Simulation summary

In$_{3}$Au$_{2}$AgO$_{6}$ (31$\bar{1}$) surface (space group C2/m, No. 12) by r2SCAN+rVV10 → surface energy per unit area 0.97 J m-2
Pt$_{7}$Te$_{2}$ (space group R32, No. 155) by r2SCAN+D4 → magnetic moment per atom 0.00 μB/atom
Cu$_{6}$NiCo$_{8}$ (space group P$\bar{3}$m1, No. 164) by r2SCAN → B$_{0}$ 191 GPa
MgCoGa4 (space group Pmma), (101) surface, no spin by r2SCAN+rVV10 → WF 4.35 eV
ScB$_{3}$O$_{6}$ (space group P6$_{3}$/m, No. 176) by r2SCAN → ΔE$_{f}$ -2.85 eV per atom
AlLuO$_{3}$ perovskite by r2SCAN → ΔE$_{f}$ -3.61 eV per atom
Nb$_{34}$Ca$_{6}$C$_{39}$ (space group I4/m, No. 87) by r2SCAN (remark: the magnetic order is undecided) → largest local moment 0.03 μ_B, saturation magnetisation μ_0M_s 0.01 T, absolute DOS spin polarization at E$_{F}$ 1 %
GaB$_{31}$N$_{32}$ (space group P$\bar{4}$3m, No. 215) by r2SCAN → modulus of rigidity 376 GPa, elastic modulus 850 GPa
Pd$_{6}$YSr (space group P4/mmm, No. 123) by r2SCAN → modulus of rigidity 41 GPa, elastic modulus 109 GPa
AlLa$_{4}$N$_{3}$ (space group P6$_{3}$/mmc, No. 194) by r2SCAN → B$_{0}$ 82 GPa
La2Hf2O7 (space group P21) by HSE06 → magnetic moment per atom 0.00 μB/atom
Cd$_{2}$Ti$_{3}$C$_{2}$ (0001) surface (space group R$\bar{3}$m, No. 166) by r2SCAN (remark: on (0001), next to Cd) → r2SCAN H$_{2}$(g) dissociative chemisorption barrier 1.1 eV, E$_{TS}$(H$_{2}$ dissociation, r²SCAN) 1.10 eV, r2SCAN energy of H$_{2}$ fragments coadsorbed on neighboring sites 0.21 eV
GdMgZn2N16H32Cl8 (space group C2/m) by HSE06 → theoretical band gap 1.32 eV
ZnAg$_{2}$GeSe$_{4}$ (space group I$\bar{4}$2m, No. 121) by HSE06 with spin-orbit coupling → offset of the lowest direct bandgap above the fundamental bandgap (HSE06 hybrid functional with spin–orbit interaction) 0.00 eV, spin–orbit lowering of the HSE06 gap E$_{g}$ 0.10 eV
AlCaSrSbO$_{6}$ (space group Pc, No. 7) by r2SCAN → B$_{0}$ 179 GPa
SiHSF (space group Pm, No. 6) by r2SCAN+rVV10 → mass density 1.97 g/cc, cohesive energy per atom 4.11 eV per atom